Nb<sub>2</sub>Cr<sub>3</sub>Mo (No. 166), under biaxial strain of -0.5% in the (0001) plane / PET-OMat-S (machine-learned potential) / lowest zone-center optical phonon frequency (negative if imaginary) 151.3 cm-1